Calculated properties

Calculations on a B2 ScCd(110) slab (ScCd-terminated, with ScCd beneath) with r2SCAN yield an outward relaxation of surface Cd atoms relative to the slab center of -0.01 Å and an outward relaxation of surface Sc atoms relative to the slab center of -0.03 Å.
With r2SCAN, we obtain for a tetragonal Sc2Cr3Si4(110) slab (P41212) (Sc4CrSi4-terminated, with 2 Si beneath) an outward relaxation of surface Si atoms relative to the slab center of 0.08 Å, an outward relaxation of surface Sc atoms relative to the slab center of 0.02 Å and an outward relaxation of surface Cr atoms relative to the slab center of -0.09 Å.
Calculations on a (110) slab of bunsenite (nickel oxide) (NiO-terminated, with NiO beneath) with r²SCAN+U yield an outward relaxation of surface Ni atoms relative to the slab center of -0.10 Å and an outward relaxation of surface O atoms relative to the slab center of -0.08 Å.
With r2SCAN, we obtain for an ilmenite-type zinc metasilicate(0001) slab (Zn-terminated, with 3 O beneath) an outward relaxation of surface Zn atoms relative to the slab center of -0.40 Å.
Calculations on a rhombohedral VSiF6(11-20) slab (R-3) (F-terminated, with F and F beneath) with r²SCAN+U yield an outward relaxation of surface F atoms relative to the slab center of -0.06 Å.
Calculations on the (010) surface of YBiO4 (P2/c) (ending in 2 O over Y) with r2SCAN yield an outward relaxation of surface O atoms relative to the slab center of -0.04 Å.
With r2SCAN, we obtain for a C14 HfAl2(10-11) slab (P63/mmc) (terminated by a half layer of Al, with 2 Al beneath) an outward relaxation of surface Al atoms relative to the slab center of -0.21 Å.
With r2SCAN, we obtain for a rhombohedral In3GaO6(11-20) slab (R-3) (In-terminated, with O beneath) an outward relaxation of surface In atoms relative to the slab center of -0.63 Å.